DFT results

N_O-H complex near the a-SiO2/a-InGaZnO4 interface, z = 1.1 Å into amorphous InGaZnO4, with z = 0 at interface 2; TASK (remark: one site in one model; a metastable level in HSE06; the glass itself may hold the carrier; the passivant doesn't stay bonded at the defect; the defect moves or rebonds away from this site; includes a wider rearrangement of the stack; an unsure charge correction; its depth differs with its charge; the same calculation in HSE06 missed its lab check); (+4/+2) charge transition level above the VBM of amorphous InGaZnO4: 0.51 eV